[DD-r2SCANH] Zn2SSe (P3m1), at 1 GPa: calculated minimum vertical band gap = 3.111 eV
[HSE06+BSE] CaSb2SnO6 (R3): E_b^exc of the direct-exciton ground state = 0.558 eV, energy of the first bright exciton = 3.798 eV, BSE refractive index at 589 nm = 2.284